First-principles data

| formula | symmetry | functional | result |
|---|---|---|---|
| Y5Ge3 | #193 | r²SCAN | nearest-neighbour Y–Ge distance 2.92 Å |
| Na3Tl3HgBr8 | #166 | r²SCAN+rVV10 shifted to the HSE06 gap | RI (long-wavelength limit) 1.97; ε∞ 3.87; refractive index at 589 nm 2.04; Δn (long-wavelength limit) 0.070; 589 nm birefringence 0.081; Abbe number Vd 18 |
| La3Mg3TlIn2 | #189 | r²SCAN | imaginary dielectric function ε2 (interband only) at 3 eV 9.5; imaginary dielectric function ε2 (interband only) at 5 eV 5.8 |
| BaNiPdO4 | #74 | r²SCAN+U | site-projected magnetic moment of Ni 1.69 μB |
| LaMg2Bi2 | #164 | r²SCAN+rVV10 | atomic volume 30.5 Å³ per atom |
| Ca2Cu4Ga3Ge | #115 | r²SCAN | nearest-neighbour Cu–Ga distance 2.42 Å; nearest-neighbour Cu–Ge distance 2.48 Å; nearest-neighbour Ca–Cu distance 3.17 Å |
| Cs2KCoF6 | #71 | r²SCAN+U | formation energy -2.78 eV/atom |
| SrMgFe(PO4)2 | P-1 | r²SCAN+U | abs(CQ) for Mg 9.75 MHz; frequency of the uppermost Mg NQR line 2.92 MHz; principal EFG component Vzz at the Fe site 16.1 ×10²¹ V/m²; Fe quadrupolar asymmetry parameter ηQ 0.41 |
| Y2Ir9B6 | P6/mmm | r²SCAN | volume-specific absorption cross-section σ_abs/V of a small sphere in H₂O (400–700 nm) 12 μm²/μm³; volume-specific absorption cross-section σ_abs/V of a small sphere in H₂O (700–1350 nm) 6.4 μm²/μm³ |
| Zr4RhZn | #97 | r²SCAN | mean Bader charge on zirconium atoms 0.77 e; mean Bader charge on rhodium atoms -1.85 e; mean Bader charge on zinc atoms -1.22 e |
| rhodium monoboride | #62 | r²SCAN | imaginary dielectric function ε2 (interband only) at 0.5 eV 9.0; imaginary dielectric function ε2 (interband only) at 0.75 eV 21; imaginary dielectric function ε2 (interband only) at 1 eV 18; imaginary dielectric function ε2 (interband only) at 1.25 eV 30; imaginary dielectric function ε2 (interband only) at 1.5 eV 38; imaginary dielectric function ε2 (interband only) at 2 eV 33 |
| C7H5KO5S | #2 | r²SCAN+rVV10 | energy spacing of the two uppermost valence bands 0.01 eV |
| NiPtZn2 | #139 | r²SCAN | mean Bader basin volume V_Bader of Ni 11.8 Å3; mean Bader basin volume V_Bader of Pt 18.9 Å3; mean Bader basin volume V_Bader of Zn 10.6 Å3 |
| TiFeRh4Zn2 | #123 | r²SCAN | titanium 3d density of states at the Fermi energy per eV per titanium atom 0.25; iron 3d density of states at the Fermi energy per eV per iron atom 0.14; rhodium 4d density of states at the Fermi energy per eV per rhodium atom 0.15; zinc 3d density of states at the Fermi energy per eV per zinc atom 0.007 |
| SrZnSbBr | R-3m | r²SCAN+rVV10 | hole effective mass in the ab plane 0.40 m₀ |
| TiZn4 | #74 | r²SCAN | elastic stiffness constant C11 189 GPa; elastic stiffness constant C12 56.1 GPa; elastic stiffness constant C13 91.2 GPa; elastic stiffness constant C22 190 GPa; elastic stiffness constant C23 53.9 GPa; elastic stiffness constant C33 186 GPa |